| compound | symmetry | system | method | remark | result |
|---|---|---|---|---|---|
| C4 Hf2 Mo3 N4 Ta2 Zr1 | C2/m | - | hybrid DFT (HSE06) | doubtful: it includes the strain energy of another functional's geometry | ΔE_mix vs. C2/m Zr2HfTaC2N2 and C2/m Mo2HfTaC2N2 -8.963 meV atom⁻¹ |
| As1 S1 Se1 | P1 | neutral As vacancy (site 2 of 2), 36 atoms/cell | HSE06+D3(BJ) | - | calculated largest Eg near the Fermi energy 1.312 eV; calculated HOMO-LUMO energy gap ΔEHL 0.000 eV |
| Al4 Cu1 Ni1 Ru2 | I4mm | (100) surface, 4.0-Å-thick slab | HSE12s | doubtful: it includes the strain energy of another functional's geometry | surface energy σ 2.14 J/m2 |
| Ir1 Rh1 Ti4 | P4/mmm | (110) surface, 8.6-Å-thick slab | DFT-PBEsol | - | calculated band gap 0.00 eV |
| C2 In1 Sn1 Y4 | P-6m2 | (11-20) surface, 5.4-Å-thick slab | DFT (r2SCAN) | - | electron work function 2.92 eV |
| Al3 Pt1 Ta2 | P63/mmc | - | EAM (force field) | doubtful: it relaxed to a cell whose proportions differ from the given one's by over 8% | B0 134 GPa |
| Nb1 Ru4 Y3 | P4/mmm | - | DFT-PBEsol | - | DOS near EF (about ±0.4 eV) 0.563 states/eV per atom |
| N4 V3 W3 | P4mm | neutral W vacancy (site 3 of 3), 40 atoms/cell | DFT (r2SCAN) | - | average outward displacement of the defect's nearest neighbors -0.001 angstrom; maximum displacement of a host atom from its unrelaxed position 0.126 angstrom |